Calculated properties

compound & symmetry & system & method & remark & result & lab value \\
\hline
PdCu6Ge & P-6m2 & - & HSE06 & - & density of states within about 0.2 eV of the Fermi level 0.209 states/eV per atom & - \\
HgSnBi$_2$ intermetallic & Fm$\bar{3}$m & at a pressure of 3 GPa & rev-vdW-DF2 & - & calculated band gap 0.00 eV & - \\
CHN$_5$O$_3$ & Cc & -2.4% [001] uniaxial strain, lateral dimensions fixed & r2SCAN+D3(BJ) & doubtful & electron effective mass 8.14 m_e & - \\
zinc nitride Zn$_3$N$_2$ & Fmmm & -3.6% [001] uniaxial strain, lateral dimensions fixed & r²SCAN & - & density of states within about 0.2 eV of the Fermi level 0.048 states/eV per atom; energy relative to the unstrained cell 16.96 meV/atom; uniaxial stress, positive in tension -13.87 GPa & - \\
V$_5$Ir intermetallic & Cmmm & - & r²SCAN & - & reflectance at 589 nm 61.92 %; refractive index at 589 nm 3.433; refractive index at 193 nm 1.021 & - \\
Fe$_2$Pd intermetallic & P$\bar{3}$m1 & lattice fixed to that of Fe$_2$Ni & WC & - & magnetic moment 1.82 μB/atom & - \\
MgNi$_5$Sn intermetallic & P4/mmm & - & PET-OMat-S (machine-learned potential) & - & shear modulus (Hill average) 43.51 GPa; Young's modulus (Hill average) 117.5 GPa; elastic constant C11 147.5 GPa; elastic constant C12 120.7 GPa; elastic constant C13 113.0 GPa; elastic constant C33 189.8 GPa & - \\
Mn4As3 & C2/m & - & HSE06 & not the ground state & density of states within about 0.4 eV of the Fermi level 0.404 states/eV per atom; spin polarisation near the Fermi level -17.20 %; largest spin moment on one atom 3.720 μB & - \\
MnP-type VS & - & - & PBEsol+DMFT & - & calculated band gap 0.00 eV & - \\
Nb$_2$S$_3$Te & - & freestanding sheet, uniaxial strain of +1.6% parallel to the shortest primitive vector & WC & - & density of states within about 0.2 eV of the Fermi level 0.808 states/eV per atom & - \\
C$_4$H$_8$N$_2$O$_2$Se & P$\bar{1}$ & +1% (010) biaxial strain & DD-r2SCANH & - & calculated smallest direct gap 5.025 eV & - \\
Ga$_4$N$_3$P & R3m & at a pressure of 4 GPa & r²SCAN & - & lattice constant a 3.309 Å; lattice constant c 33.02 Å; density 5.598 g/cm³; mean distance to the nearest neighbour 1.981 Å; shortest distance from N to its first shell of neighbours 1.933 Å; longest distance from N to its first shell of neighbours 2.001 Å & - \\
mercury aluminum telluride HgAl$_2$Te$_4$ & P$\bar{4}$2m & - & PET-OMAD-S (machine-learned potential) & - & bulk modulus 32 GPa & - \\
Ag$_5$Al$_2$ intermetallic & I4/mmm & - & MS0 & doubtful: it includes the strain energy of another functional's geometry & formation energy -0.15 eV/atom & - \\
Cs2K2CdAsP & R-3m & R-3m order with 100% unlike pairs & HSE06 & - & density 3.115 g/cm³; mean distance to the nearest neighbour 3.091 Å; lattice constant a 5.916 Å; lattice constant c 59.36 Å & - \\
Ga$_2$InP$_2$Sb & Imm2 & +1% (010) biaxial strain & r²SCAN & - & lattice constant a 4.120 Å; lattice constant b 12.34 Å; lattice constant c 5.876 Å; density 4.869 g/cm³; mean distance to the nearest neighbour 2.451 Å; shortest distance from Sb to its first shell of neighbours 2.643 Å & - \\
Ti$_6$AgIn intermetallic & Pm$\bar{3}$ & at a pressure of 1.5 GPa & r²SCAN & - & volume 17.1 Å³/atom & - \\
Mg$_3$Y$_3$PtCu$_2$ intermetallic & P$\bar{6}$2m & - & PBEsol & - & formation energy -0.42 eV/atom & - \\
Cr$_6$NiPt intermetallic & Pm$\bar{3}$ & - & PET-OMat-S (machine-learned potential) & - & longitudinal speed of sound in a polycrystal 5.505 km/s; transverse speed of sound in a polycrystal 2.695 km/s; elastic Debye temperature 392.3 K & - \\
Cr$_3$Au$_5$ intermetallic & Cmmm & (001) biaxial strain, ε$_∥$ = +3%, ε$_⊥$ = 0 & PBEsol+DMFT & not the ground state & largest lasting moment of a d shell in the paramagnet 4.517 μB; largest instantaneous moment of a d shell 4.575 μB & - \\
Au$_3$RhKC$_6$N$_6$ & P312 & - & vdW-DF2 & - & magnetic moment 0.06 μB/atom & - \\
PbSiGe$_2$ & Pmm2 & - & HSE06 & - & lowest optical phonon at the zone centre (negative if imaginary) 42.33 cm⁻¹ & - \\
B$_6$NP$_5$ & Pmm2 & +3% (001) biaxial strain & HSE06 & - & volume 11.0 Å³/atom & - \\
AgInSe2 & R-3m & - & RPA@r2SCAN & doubtful: it includes the strain energy of another functional's geometry & formation energy -0.43 eV/atom & AgInSe2 (I-42d): formation enthalpy = -0.6265 eV/atom \\
TiZn$_7$ intermetallic & Fm$\bar{3}$m & - & r²SCAN & - & bulk modulus 98 GPa & - \\
MgSc2Fe & P4/mmm & +1% biaxial strain in the (001) plane & AM05 & - & density of states within about 0.2 eV of the Fermi level 0.481 states/eV per atom; energy relative to the unstrained cell 1.601 meV/atom; mean in-plane stress, positive in tension 1.379 GPa & - \\
YCa$_2$SbO$_6$ & Fm$\bar{3}$m & - & HSE06 & - & formation energy -2.63 eV/atom & - \\
CdPb$_5$Se$_3$Te$_3$ & P3m1 & (11$\bar{2}$0) biaxial strain, ε$_∥$ = -4.5%, ε$_⊥$ = 0 & HSE06 & doubtful: two programs disagree under PBEsol & energy relative to the unstrained cell 48.43 meV/atom & - \\
TiTa intermetallic & Pmmn & - & PET-OMat-S (machine-learned potential) & - & bulk modulus 137 GPa & - \\
As$_4$Se$_3$ & R$\bar{3}$m & - & r2SCAN+D3(BJ) & - & formation energy -0.07 eV/atom & - \\
WPtNi$_2$Al$_4$ intermetallic & R3m & - & EAM (force field) & without LO-TO splitting & highest zone-center phonon 286 cm-1 & - \\
AlSc$_4$SiNO$_8$ & P2$_1$/c & - & MACE-MPA-0 (machine-learned potential) & - & lowest optical phonon at the zone centre (negative if imaginary) 77.97 cm⁻¹ & - \\